1. InP, In on the P site (InP), charge +2, spin 1, about C3v symmetry, nucleus: P with 4 In at 2.54 to 2.55 Å, 8.39 Å from the atom with the most spin, mean of 6 alike: hybrid DFT (HSE06) (remark: the ground state is unsure; the isotropic part lacks core polarization) smallest-magnitude principal value of the ³¹P hyperfine tensor 6.95 MHz, ³¹P A-tensor principal component of second-largest magnitude 7.04 MHz, largest-magnitude principal value of the ³¹P hyperfine tensor 14.2 MHz
2. GaP, P-site Sn (SnP), charge +1, spin 1, about C3v symmetry, nucleus: P with 4 Ga at 2.34 to 2.38 Å, 3.88 Å from the atom with the most spin, mean of 6 alike: hybrid DFT (HSE06) (remark: the ground state is unsure; the isotropic part lacks core polarization) smallest-magnitude principal value of the ³¹P hyperfine tensor 5.92 MHz, ³¹P A-tensor principal component of second-largest magnitude 7.78 MHz, largest-magnitude principal value of the ³¹P hyperfine tensor 46.1 MHz
3. 4H-SiC in P6₃mc, B-P pair (BC–PC), 4H polytype, charge +1, spin 1/2, on the quasi-cubic site of C and the quasi-cubic site of C, about C1 symmetry, nucleus: P with 4 Si at 2.15 to 2.17 Å, part of the defect, 3.02 Å from the atom with the most spin: hybrid DFT (HSE06) (remark: the isotropic part lacks core polarization) smallest-magnitude principal value of the ³¹P hyperfine tensor 39.5 MHz, ³¹P A-tensor principal component of second-largest magnitude 42.4 MHz, largest-magnitude principal value of the ³¹P hyperfine tensor 157 MHz